hydrogen interstitial defect in amorphous In-Ga-Zn oxide of metal composition In:Ga:Zn = 4:1:1, 174-atom cell, configuration 6 | r2SCAN + transition-state theory (remark: a learned potential made the glass; not checked against measurements) | ratio of the proton's diffusivity to the deuteron's (at 100 °C): 1.5 | ratio of the proton's diffusivity to the deuteron's (at 200 °C): 1.4 | ratio of the proton's diffusivity to the deuteron's (at 300 °C): 1.4